DFT results

| crystal | system | functional | remark | result |
|---|---|---|---|---|
| sinoite (disilicon dinitride oxide) | P_Si, charge 0, spin 1/2, about C1 symmetry, nucleus: Si with 1 O at 1.62 Å and 3 N at 1.71 to 1.73 Å, 3.02 Å from the atom with the most spin | HSE06 hybrid DFT | this charge is never the stable one; the isotropic part lacks core polarization | ²⁹Si Fermi contact term -29.7 MHz; silicon-29 dipolar hyperfine coupling constant (A∥ − A_iso)/2 -2.02 MHz |
| reaction MoCp(CO)2(NO)(g) + 3 H2O(g) → Mo(s) + HCN(g) + 6 CO(g) + 5 H2(g) | - | CCSD(T) with measured sublimation enthalpies | - | enthalpy of reaction at 298 K 4.12 eV |
| bare Ru(0001) | reaction PhCOOH → C7H5O2* + H* (by O-H scission; PhCOOH = benzoic acid), 1.01 nm² cell, gas at 10 Pa | transition-state theory on r2SCAN+rVV10 | this method missed its lab check on sticking probabilities | Arrhenius parameter Ea for the rate constant from the adsorbed state at 250 °C 0.35 eV; lg(A/s⁻¹) for the forward reaction of the adsorbed reactant, T = 250 °C 12.9; log10 of the forward rate constant from the adsorbed state (s⁻¹) at 250 °C 9.5; base-10 logarithm of the reverse rate coefficient in s⁻¹ at 250 °C 1.6; log10 of the fraction of impinging molecules that react at 250 °C 0.0 |
| chlorine incorporated in place of oxygen in an amorphous InGaZnO4 network quenched at 270 kelvin per picosecond | at an O site with original Ga–O bonds of 1.90 and 2.04 Å and In–O bonds of 2.12 and 2.30 Å, EF at the CBM, referenced to ½Cl2 and ½O2 | HSE06 hybrid DFT | a learned potential made the glass; not checked against measurements; one site in one model | formation energy in charge state -1 3.80 eV |
| N2 adsorbed on bare Ge(100), with buckled dimers (p(2×2)) | coverage 0.78 per nm², intact | r2SCAN+rVV10 | this method missed its lab check | E_slab+ads − E_slab − E_ads,free -0.14 eV |
| aqueous cleavage of the Si-O bond of Si(CH(CH3)2)(OH)2-OSiH3 (a cluster model of a low-k film or a silane's monolayer) by HF with H3O⁺ | reactants plus 3 explicit H2O, preformed etchant complex conc. 1 M, associative mechanism | ωB97M-V/SMD//B3LYP-D4 | this method missed its lab check | gas-phase electronic energy term in the Gibbs free energy barrier ΔG‡ at 25 °C -73.2 kJ/mol; implicit solvation contribution to the free energy barrier at 25 °C 72.4 kJ/mol; ΔZPE‡ at 25 °C 9.0 kJ/mol; thermal enthalpy term in the activation free energy at 25 °C -2.0 kJ/mol; entropy term (-TΔS) of the free energy barrier at 25 °C 60.8 kJ/mol |
| an isolated pair of neutral Ag and I atoms | lowest electronic state found, positive if the I end is positive | scalar-relativistic r2SCAN | - | μ at 2.4 Å separation -4.39 D |
| Ag adatom on suspended graphene with a 5-7 tilt grain boundary (misorientation angle 21.8°) | - | rev-vdW-DF2 on r2SCAN+rVV10 geometries | not checked against measurements | barrier to cross the sheet from its landing position 7.43 eV |
| methylated a-SiO2 representing SiOCH, with surface densities of 2.8 nm⁻² for Si-CH3 and 1.4 nm⁻² for OH | reaction O-[C5H15N2Si]* + Ru(EtCp)2 → O-Ru(EtCp)* + [C5H15N2Si]EtCp (Ru(EtCp)2 = bis(ethylcyclopentadienyl)ruthenium) at a full inhibitor layer of tris(dimethylamino)(methyl)silane (bound by SiMe(NMe2)3 + H* → SiC5H15N2* + C2H7N; 0.7 per nm²), simulation cell cross-section 1.45 nm² | HSE06-D3(BJ)//r2SCAN+rVV10 | not checked against measurements; from a constrained structure, not a true saddle; one patch of a glass that a learned potential made; the slab may have a lower form | TS energy relative to separated reactants 3.72 eV; activation barrier from the adsorbed state 4.51 eV |
| bare (0001) surface of α-Al2O3 | ordered monolayer of the thiol C2H6S (R-SH → RS* + H*, R = ethyl, H* on a surface anion), 1-molecule cell, 5.11 molecules/nm² | rev-vdW-DF2 | not checked against measurements | average reaction energy per adsorbate (uncoated surface and gas as reference, negative = favourable) -1.55 eV; areal reaction energy ΔE/A (uncoated surface and gas as reference, ΔE < 0 favorable) -7.9 eV/nm² |
| monolayer GeSe in the SnS structure | in a form with no polar shift, on the polar form's lattice | r2SCAN meta-GGA | not checked against measurements; the gap closes away from the polar form, so it's sensitive to the k-mesh | total-energy difference E − E(polar) 737.56 meV per 4-atom cell |
| H loss from SiH3N(C(CH3)(NCH3))(CH3)* to give SiH2N(C(CH3)(NCH3))(CH3)* + H* on the Ru/Si-terminated (110) facet of RuSi (CsCl prototype) | - | harmonic transition-state theory on r2SCAN+rVV10//rev-vdW-DF2 | the same calculation in rev-vdW-DF2 missed its lab check on barriers; it probably has a faster way to split; no saddle was found on the path | log10 of the forward rate constant in s⁻¹ at 200 °C 10.0; log10 of the forward rate constant in s⁻¹ at 300 °C 10.6; log10 of the forward rate constant in s⁻¹ at 400 °C 11.0; log10 of the backward rate constant in site⁻¹ s⁻¹ at 300 °C and unit coverages 8.6; log10 of the reactive sticking coefficient at 300 °C 0.0 |